| Crystal | System | Theory | Remark | Ru 3d5/2 core-level shift with respect to the substrate line [eV] | Initial-state Ru 3d5/2 chemical shift referenced to the substrate signal [eV] | Ru 3d5/2 XPS shift due to final-state effects, measured from the substrate's own peak [eV] |
|---|---|---|---|---|---|---|
| clean RuAl(110) | surface Ru atom (bonded to 6 Al and 4 Ru, and to Pt of the adsorbate; level with the adsorbate-free surface's top heavy atom) beside intact adsorbed Pt(MeCp)Me3, 1.00 nm⁻² coverage | r2SCAN ΔSCF on r2SCAN+rVV10 geometries | its lab check passed, but had no case like this; partly dissociated, with a bond stretched by over 18%; at best metastable, as a reacted form is lower | 0.09 | 0.25 | -0.16 |